Computed values

## interstitial B at the Σ3 (112)[1-10] symmetric tilt grain boundary in L12 Al3Sc, segregant areal density 0.61 nm^-2
r2SCAN results
minimum B-Al distance: 2.12 Å
minimum B-Sc distance: 2.64 Å
extra boundary-normal displacement of the grains compared with the clean boundary (positive = expansion): 0.05 Å